gas-phase reaction Sn(OiPr)2 → Sn(OH)(OiPr) + propene | ωB97M-V//PBE0-D3(BJ) (remark: not checked against measurements) | ΔH‡_298K for a single step: 255.3 kJ mol⁻¹ | ΔG‡ (298 K, 1 bar), one step: 251 kJ mol⁻¹ | ΔG‡ (500 K, 1 bar), one step: 249 kJ mol⁻¹ | ΔG‡ (700 K, 1 bar), one step: 246 kJ mol⁻¹
the gas-phase reaction Ti(NEtMe)4 → TiH(NEtMe)3 + MeN=CHMe | r2SCAN-D4//PBE0-D3(BJ) (remark: not checked against measurements) | ΔH‡_298K for a single step: 178.7 kJ mol⁻¹
gas-phase reaction Al(MeCp)(CH3)2 → AlH(CH3)2 + cyclo[C(CH2)CHCHCHCH] | CCSD(T)//PBE0-D3(BJ) (remark: the same calculation in ωB97M-V missed its lab check on main-group barriers; the saddle lies below the separated products; a bond opens before this saddle, over an unknown barrier) | activation enthalpy ΔH‡ at 298 K, one step: 180.3 kJ mol⁻¹
gas-phase reaction RuCpEt(CO)2 + SiH4 → RuCpH(CO)2 + SiH3Et | PBE0-D3(BJ)//ωB97M-V (remark: not checked against measurements; oxidative addition wasn't searched) | enthalpy of activation at 298 K (one step, relative to separated reactants): 290.7 kJ mol⁻¹
gas-phase reaction AsH2(SMe) → AsH + MeSH | r2SCAN-D4//PBE0-D3(BJ) (remark: not checked against measurements; the products need a change of spin) | ΔH‡_298K for a single step: 174.3 kJ mol⁻¹
gas-phase reaction Al(acac)3 + H2O → Al(OH)(acac)2 + Hacac, acac: acetylacetonato | r2SCAN-D4//ωB97M-V (remark: not checked against measurements; the saddle lies below the separated products; the barrier from the reactants' complex may be much higher) | enthalpy of activation at 298 K (one step, relative to separated reactants): 79.9 kJ mol⁻¹
vapor-phase conversion of In(CH$_3$)$_3$ and BCl$_3$ into In(CH$_3$)$_2$Cl and BCl$_2$CH$_3$ by exchange of ligands | PBE0-D3(BJ)//ωB97X-D3(BJ) (remark: not checked against measurements) | enthalpy of activation at 298 K (singlet pathway, from separated reactants): 14.2 kJ mol⁻¹
the gas-phase reaction Zn(C2H5)Br → ZnHBr + C2H4 | r2SCAN-D4//PBE0-D3(BJ) (remark: the same calculation in ωB97M-V missed its lab check on main-group barriers) | activation enthalpy ΔH‡ at 298 K, one step: 200.1 kJ mol⁻¹
gas-phase reaction Hf(OEt)4 + NH3 → Hf(NH2)(OEt)3 + EtOH | CCSD(T)//PBE0-D3(BJ) (remark: not checked against measurements; the saddle lies below the separated products; the barrier from the reactants' complex may be much higher) | enthalpy of activation at 298 K (one step, relative to separated reactants): 40.5 kJ mol⁻¹
protolytic elimination of HCl from BCl$_3$ + HI to form BCl$_2$I in the gas phase | CCSD(T)//ωB97X-D3(BJ) (remark: the same calculation in ωB97M-V missed its lab check on activation energies; its basis overbinds saddles with such heavy atoms, so the barrier is probably too low) | enthalpy of activation at 298 K (singlet pathway, from separated reactants): 104.7 kJ mol⁻¹
the gas-phase reaction SnMe3(nPr) → SnHMe3 + propene | CCSD(T)//PBE0-D3(BJ) (remark: not checked against measurements) | ΔH‡_298K for a single step: 315.2 kJ mol⁻¹
the gas-phase reaction Ru(tmm)(CO)2 + Si(OH)3(Si(OH)3) → Ru(Si(OH)3)2(tmm)(CO)2, second reactant: a molecular model of an oxygen vacancy, which is an Si-Si bond; surface modeled: silica; tmm: trimethylenemethane | PW6B95-D3(BJ)//ωB97X-D3(BJ) (remark: not checked against measurements) | enthalpy of activation at 298 K (singlet pathway, from separated reactants): -31.2 kJ mol⁻¹
gas-phase reaction Al(CH3CH2CH2CH2)(CH3)2 → AlH(CH3)2 + CH3CH2CHCH2 | r2SCAN-D4//PBE0-D3(BJ) (remark: the same calculation in ωB97M-V missed its lab check on main-group barriers; the saddle lies below the separated products) | activation enthalpy ΔH‡ at 298 K, one step: 100.9 kJ mol⁻¹
the gas-phase reaction SiMe3(NEt2) → SiHMe3 + EtN=CHMe | CCSD(T)//PBE0-D3(BJ) (remark: not checked against measurements) | ΔH‡_298K for a single step: 335.1 kJ mol⁻¹
the gas-phase protolysis MoO2Cl2 + (CH3)3CNH2 → MoO2((CH3)3CNH)Cl + HCl | PBE0-D3(BJ)//ωB97X-D3(BJ) (remark: the same calculation in ωB97M-V missed its lab check on activation energies) | enthalpy of activation at 298 K (singlet pathway, from separated reactants): 26.0 kJ mol⁻¹
gas-phase reaction Mg(OEt)2 → MgH(OEt) + MeCHO | PBE0-D3(BJ) (remark: not checked against measurements; the saddle lies below the separated products) | ΔH‡_298K for a single step: 129.4 kJ mol⁻¹ | Δ‡S (one step, 298 K, 1 bar): 0 J/(mol K)
gas-phase reaction Li(NEtMe) → LiH + MeN=CHMe | CCSD(T)//PBE0-D3(BJ) (remark: not checked against measurements; the saddle lies below the separated products) | ΔH‡_298K for a single step: 86.3 kJ mol⁻¹
gas-phase reaction CoCp(CO)2 + C6H5OH → Co(OC6H5)(CO)2 + CpH, second reactant: a molecular model of a phenolic hydroxyl; surface modeled: an oxidised carbon mask, or a resist | PW6B95-D3(BJ)//ωB97X-D3(BJ) (remark: not checked against measurements; the saddle lies below the separated products) | enthalpy of activation at 298 K (triplet pathway, from separated reactants): 97.6 kJ mol⁻¹
the gas-phase silylation BCl3 + Si2H6 → BCl2SiH3 + SiH3Cl | r2SCAN-D4//ωB97X-D3(BJ) (remark: not checked against measurements) | enthalpy of activation at 298 K (singlet pathway, from separated reactants): 151.2 kJ mol⁻¹
gas-phase reaction GaCl2(NHiPr) → GaHCl2 + HN=CMe2 | ωB97M(2)//PBE0-D3(BJ) (remark: not checked against measurements) | ΔH‡_298K for a single step: 148.0 kJ mol⁻¹
gas-phase reaction HF + cyclo[OSiH2OSiH2OSiH2] → HOSiH2OSiH2OSiH2F, second reactant: a molecular model of a siloxane ring of three Si; surface modeled: silica | r2SCAN-D4//ωB97X-D3(BJ) (remark: not checked against measurements) | enthalpy of activation at 298 K (singlet pathway, from separated reactants): 54.4 kJ mol⁻¹
gas-phase reaction VO(OiPr)3 → V(O)H(OiPr)2 + Me2CO | ωB97M(2)//PBE0-D3(BJ) (remark: not checked against measurements) | ΔH‡_298K for a single step: 197.6 kJ mol⁻¹
the gas-phase silylation In(CH3)3 + SiH4 → In(SiH3)(CH3)2 + CH4 | r2SCAN-D4//ωB97X-D3(BJ) (remark: not checked against measurements) | enthalpy of activation at 298 K (singlet pathway, from separated reactants): 123.4 kJ mol⁻¹
gas-phase reaction W(NtBu)2(NMe2)2 + HF → W(NtBu)2F(NMe2) + HNMe2 | ωB97M(2)//PBE0-D3(BJ) (remark: not checked against measurements; the reactants first form a complex; the barrier from the reactants' complex may be much higher) | enthalpy of activation at 298 K (one step, relative to separated reactants): -26.9 kJ mol⁻¹
gas-phase reaction Sb(NEtMe)3 + NH3 → Sb(NH2)(NEtMe)2 + HNEtMe | PBE0-D3(BJ) (remark: not checked against measurements; the barrier from the reactants' complex may be much higher) | enthalpy of activation at 298 K (one step, relative to separated reactants): 65.4 kJ mol⁻¹ | ΔS‡ (298 K, 1 bar), one step, relative to separated reactants: -165 J/(mol K)
gas-phase reaction HfCp(NMe2)3 + NH3 → HfCp(NH2)(NMe2)2 + HNMe2 | ωB97M(2)//PBE0-D3(BJ) (remark: not checked against measurements; the barrier from the reactants' complex may be much higher) | enthalpy of activation at 298 K (one step, relative to separated reactants): 30.0 kJ mol⁻¹
gas-phase oxidative addition Ru(C2H5)Cp(CO) + CH3CH2I → Ru(C2H5)2CpI(CO) | r2SCAN-D4//ωB97X-D3(BJ) (remark: the same calculation in ωB97M-V missed its lab check on activation energies; backside and radical paths weren't searched) | enthalpy of activation at 298 K (singlet pathway, from separated reactants): 80.2 kJ mol⁻¹
the gas-phase reaction Sr(OiPr)2 → SrH(OiPr) + Me2CO | CCSD(T)//ωB97M-V (remark: not checked against measurements; the saddle lies below the separated products) | ΔH‡_298K for a single step: 128.1 kJ mol⁻¹
protolytic elimination of H$_2$ from GeH$_4$ + HCl to form GeH$_3$Cl in the gas phase | CCSD(T)//ωB97X-D3(BJ) (remark: the same calculation in ωB97M-V missed its lab check on activation energies; its basis overbinds saddles with such heavy atoms, so the barrier is probably too low) | enthalpy of activation at 298 K (singlet pathway, from separated reactants): 179.6 kJ mol⁻¹
gas-phase reaction WF6 + Si(OH)(NH2)3 → W(OSi(NH2)3)F5 + HF, second reactant: a molecular model of a silanol on nitride; surface modeled: silicon nitride | PBE0-D3(BJ)//ωB97X-D3(BJ) (remark: not checked against measurements) | enthalpy of activation at 298 K (singlet pathway, from separated reactants): 42.0 kJ mol⁻¹
the gas-phase reaction MoF6 + cyclo[NHSiH2NHSiH2] → Mo(cyclo[NSiH2NHSiH2])F5 + HF, second reactant: a molecular model of a silazane ring of two Si; surface modeled: silicon nitride | PW6B95-D3(BJ)//ωB97X-D3(BJ) (remark: not checked against measurements; a structure keeps a stray imaginary mode) | enthalpy of activation at 298 K (singlet pathway, from separated reactants): 55.6 kJ mol⁻¹
gas-phase reaction CH3CH(CH3)NH2 → CH3CHCH2 + NH3 | CCSD(T)//PBE0-D3(BJ) (remark: the same calculation in ωB97M-V missed its lab check on main-group barriers) | activation enthalpy ΔH‡ at 298 K, one step: 289.0 kJ mol⁻¹